DFT results

According to GGA-PBEsol, K2Mg2PSb (space group P4mm, no. 99) has a CBM effective mass of 0.20 m0.